With r2SCAN+rVV10, we obtain for a ferroelectric Pca2_1 Hf0.5Zr0.5O2(001) film sandwiched between W(110) electrodes under short-circuit conditions (8 cation planes thick, ordered alloy, bcc W strained to fit the film, abrupt single-domain model, polarization counted from cubic fluorite, with 1/2 O removed and 1/2 N added for each outermost cation at its top interface, polarized away from the top interface, at the interface that the polarization points away from) (remark: not checked against measurements) a distance from the film's outermost cations to the electrode's first plane of 2.83 Å, a buckling of the electrode's first plane of 0.26 Å, a Bader charge of the nearer half of the electrode of 4.20 e/nm², a mean Bader charge of the film's outermost N of -1.51 e, a mean Bader charge of the film's outermost O of -1.24 e and a greatest height of the film's N beyond its outermost cations of 1.49 Å.

Calculations on the gas-phase dissociative electron attachment e⁻ + nPrCOOH → CH3CH2CHC(O)OH⁻ + H (parent molecule: butyric acid) with ωB97M-V//ωB97X-D3(BJ) (remark: not checked against measurements) yield a thermochemical threshold energy at 0 K of 2.38 eV.

With ωB97M-V/SMD//B3LYP-D4, we obtain for the second activated complex in the rupture of the Si–N bond of Si(NH2)3–N(SiH3)2 (a cluster mimicking silicon nitride) by OH⁻ in aqueous medium (3 further explicit waters, etchant at 1 mol/L, associative path; at this point: Si-N breaks) a Si-N Wiberg bond order (bond to the leaving group) of 0.23, an intrinsic atomic orbital charge on the central Si of 1.73 e and an intrinsic atomic orbital charge on the leaving N of -1.35 e.

With DFT (r2SCAN), we obtain for an O atom (bonded to 1 In, 1 Ga and 1 Zn; 3.45 Å from the defect) at an O vacancy (charge 0; the missing O was bonded to 1 In, 1 Ga and 2 Zn; nearest metals Zn at 2.1 Å, Ga at 2.2 Å, In at 2.3 Å, Zn at 2.4 Å and Zn at 3.0 Å) in amorphous InGaZnO4 with a low mass density of 4.75 g cm⁻³ (remark: not checked against measurements; a learned potential made the glass; with the core hole its sign may differ) an initial-state O 1s binding-energy shift (relative to its element's mean in the defect-free film) of -0.51 eV and an initial-state O 1s binding-energy shift (relative to the same atom without the defect) of -0.36 eV.

Calculations on CF3CHO* on Ru(0001) with optB88-vdW//rev-vdW-DF2 (remark: the same calculation in rev-vdW-DF2 missed its lab check) yield an adsorption energy (negative if bound) of -1.62 eV and a formation energy (against H2O(g), CH4(g), HF(g) and H2(g)) of 3.06 eV.

With RPBE//rev-vdW-DF2, we obtain for the reaction chain-C6* → CCCCC* + C* on Al-terminated γ-TiAl(110) (chain-C6: a chain of bare carbon atoms) (remark: not checked against measurements) a reaction energy (each species adsorbed separately) of -0.22 eV.

With DD-r2SCAN, we obtain for B on Si's site next to interstitial H in HfSiO4 (I41/amd) (in its lowest form at each charge) (remark: the pair may not be bound; not checked against measurements) a relaxation volume (charge -2, Fermi level at the valence band top) of 3.1 Å³, a relaxation volume (charge -2, Fermi level at the conduction band bottom) of -4.7 Å³, a slope of the formation energy with tensile biaxial strain in the (001) plane (charge -2, Fermi level at the valence band top) of -7 meV/%, a slope of the formation energy with tensile strain under uniaxial stress along [100] (charge -2, Fermi level at the valence band top, minimum over orientations) of -33 meV/% and a slope of the formation energy with tensile strain under uniaxial stress along [100] (charge -2, Fermi level at the valence band top, maximum over orientations) of 27 meV/%.

With scalar-relativistic r2SCAN, we obtain for the C–Ni pair (neutral atoms, isolated) (lowest electronic state found, spin-unrestricted) an expectation value of S² (0.35 Å apart) of 2.04, an expectation value of S² (0.4 Å apart) of 2.03, an expectation value of S² (0.45 Å apart) of 2.03, an expectation value of S² (0.5 Å apart) of 2.26, an expectation value of S² (0.6 Å apart) of 2.00 and an expectation value of S² (0.7 Å apart) of 2.00.